We ran DFT-r2SCAN on tetragonal Sr₂GaOsO₆ (space group P4/mmm, #123) and found that its calculated density is 7.29 g/cm3 and its cohesive energy per atom is 5.40 eV/atom.
We ran DFT-r2SCAN on tetragonal Ni₄BeAl (space group P4/mmm, #123) and found that its formation enthalpy is -0.4 eV/atom.